Simulation summary

Crystal; System; Functional; Remark; Result
the gas-phase dissociative ionization e⁻ + La(NCO)3 → La(NCO)2⁺ + NCO + 2 e⁻; -; r2SCAN-D4//ωB97X-D3(BJ); not checked against measurements; thermochemical threshold energy at 0 K 10.76 eV
wet-etch step in which OH⁻(aq) cleaves the Si-Si bond of SiF₃-SiF₃ (cluster model of Si); 3 further explicit waters, etchant at 1 mol/L, associative path; LC-ωPBE-D3(BJ)/SMD//B3LYP-D4; this method missed its lab check; "Gibbs energy of the reactant complex relative to the separated reactants (25 °C) 39.4 kJ/mol; Gibbs energy of the first transition state relative to the separated reactants (Si-O forms and H transfer, 25 °C) 46.2 kJ/mol; Gibbs energy of the first intermediate relative to the separated reactants (adduct, 25 °C) -111.5 kJ/mol; Gibbs energy of the second transition state relative to the separated reactants (Si-Si breaks, 25 °C) -55.6 kJ/mol; Gibbs energy of the second intermediate relative to the separated reactants (with the bond broken and a new group on the center, 25 °C) -61.9 kJ/mol; Gibbs energy of the third intermediate relative to the separated reactants (with the bond broken and a new group on the center, 25 °C) -65.2 kJ/mol"
vacant Ga site near the interface of Al₂O₃ on a GaAs(001) substrate with Ga termination; 9.0 Å into the GaAs from interface 2, the lower cation-terminated (001) face of GaAs against Al2O3, at a site bonded to 4 As; r2SCAN; "one site in one model; the defect moves or rebonds away from this site; not converged with the cell's size; the same calculation in HSE06 missed its lab check"; transition level above valence band of GaAs (+1/-2) 0.17 eV
breakdown of CHCHCC already adsorbed on Co/Si-terminated CoSi₂(110) into C₂H₂* and C2*; -; rev-vdW-DF2; not checked against measurements; reaction energy (each species adsorbed separately) 0.22 eV